DFT results

With r²SCAN+rVV10, we obtain for orthorhombic CaSn4Se5 (space group Immm) a me* along b of 0.10 m_0, an electron effective mass along c of 0.31 m_0 and an a-axis electron effective mass of 0.41 m_0.
With r²SCAN, we obtain for tetragonal La2Pd5Ga (space group I4mm) an imaginary dielectric function ε2 (interband only) at 3 eV of 11 and an imaginary dielectric function ε2 (interband only) at 5 eV of 8.5.
With r²SCAN, we obtain for tetragonal LaNiRhIn2 (space group P4/nmm) a shear elastic modulus of 20.7 GPa, a Young modulus of 57.9 GPa, a Poisson ratio (ν) of 0.40, a crystallographic density Dx of 8.32 g cm⁻³, a hydrostatic bulk modulus of 96.6 GPa and a Ranganathan–Ostoja-Starzewski anisotropy index of 1.1.
With r²SCAN+rVV10, we obtain for orthorhombic In2SnBi (space group Pmmn) an electronic DOS at the Fermi energy of 0.41 per eV per atom.
Calculations on monoclinic La4RuCu (space group C2/c) with r²SCAN yield a n(Cu 3d) per atom summed over filled states of 9.7 and an occupied Cu 3d band centre relative to EF of -3.06 eV.
With r²SCAN, we obtain for tetragonal LaSn2Ge (space group P4/mmm) a hyperbolic bandwidth of 0.00 eV and an average interband contribution to Im(ε) in the 800–2500 nm range of 48.
With r²SCAN, we obtain for tetragonal Nb2In (space group I4/mmm) an atomic volume of 19.4 Å³/atom.
With r²SCAN, we obtain for NaLi3MnN3 (space group R-3) an ωp of 0.78 eV, a root mean square (RMS) electron velocity on the Fermi surface of 0.97 ×10⁵ m/s, an interconnect figure of merit ρλ of 83.9 ×10⁻¹⁶ Ω m², a plasma frequency along the direction where it is lowest of 0.63 eV, a largest intraband plasma frequency of 1.01 eV and a product of bulk resistivity and mean free path (ρ0λ) along the optimal axis of 52.2 ×10⁻¹⁶ Ω m².
With r²SCAN, we obtain for La5MgZn4 (space group P4/mmm) an imaginary dielectric function ε2 (interband only) at 0.5 eV of 54, an imaginary dielectric function ε2 (interband only) at 0.75 eV of 32, an imaginary dielectric function ε2 (interband only) at 1 eV of 32, an imaginary dielectric function ε2 (interband only) at 1.25 eV of 34, an imaginary dielectric function ε2 (interband only) at 1.5 eV of 30 and an imaginary dielectric function ε2 (interband only) at 2 eV of 21.
With r²SCAN, we obtain for monoclinic Sr3ScRu2O9 (space group P2_1/c) a NN Ru–O separation of 1.93 Å, a NN Sc–O separation of 2.07 Å and a NN Sr–O separation of 2.53 Å.
Calculations on monoclinic Rb2Cu(CO3)2 (space group C2/m) with r²SCAN yield an electron band mass of 2.80 m_0.
With HSE, we obtain for cubic PuBe4H12 (space group Im-3) a calculated minimum direct band gap of 3.33 eV.